Calculated properties

Q: What does r²SCAN give for Co diffusion along the coincidence interface of Ru(0001) with Si-terminated 3C-SiC(111) (near-coincidence 4:3 cell, rotated through 30°, SiC layer under 1.4% and 1.4% in-plane strain) (remark: this method missed its lab check; an idealized interface)?
A: The relative stability of substitutional Co (energy above the lowest-energy Co state there) is 0.00 eV, the energy of the Co–vacancy complex on Ru sites above the most stable Co configuration there is 1.81 eV and the E(Co interstitial or interstitialcy) − E(most stable Co state there) is 2.03 eV.